{"compound": "B-Ta2O5", "system": "substitutional C on the O site, Wyckoff position 8f, coordinated by 2 Ta at 1.92 Å on average", "method": "DFT-r2SCAN", "remark": "this charge state isn't settled", "nearest-neighbor C-Ta distance (charge state -2) [Å]": 1.87, "distance of the C atom from the lattice site, charge -2 [Å]": 0.36}